Computed values

Formula, Space group, Theory, Computed E_g [eV]
AlGaNAs, P1, GGA-PBEsol, 0.00